ωB97M-V//ωB97X-D3(BJ) predicts that the gas-phase dissociative electron attachment e⁻ + InMe2(CH2SiMe3) → InMe2⁻ + CH2SiMe3 (remark: not checked against measurements) has a thermochemical threshold energy at 0 K of 1.58 eV.